Computed values

1. aluminium nitride, nickel substitutional on aluminum (NiAl), charge -2, spin 1/2, about Cs symmetry, nucleus: N with 3 Al at 1.82 Å and 1 Ni at 2.06 Å, 2.06 Å from the atom with the most spin: hybrid DFT (HSE06) isotropic ¹⁴N hfcc 4.83 MHz, dipolar hyperfine coupling T of ¹⁴N (A∥ = A_iso + 2T) 1.11 MHz, ¹⁴N quadrupole coupling constant e²qQ/h 0.39 MHz, electric field gradient asymmetry parameter 0.08, Voronoi spin population of the atom 0.008 electrons, s-projected spin magnetization within the atom's PAW sphere 0.001 electrons